Calculated properties

With r²SCAN, we obtain for elpasolite AgBiBr6Cs2 an energy separation to the next band at the valence band maximum of 0.67 eV.